optB88-vdW//rev-vdW-DF2 run on SiH2* on Ru(10-15) (remark: the same calculation in rev-vdW-DF2 missed its lab check; some starts fell apart, so it may be short-lived) finished: E_f (vs. SiH4(g), H2(g)) = -1.99 eV
r2SCAN+rVV10//rev-vdW-DF2 run on c-CCCH(O)CCHCH/Mo(111) (remark: the same calculation in rev-vdW-DF2 missed its lab check) finished: ΔE_f (vs. H2O(g), CH4(g), H2(g)) = 6.94 eV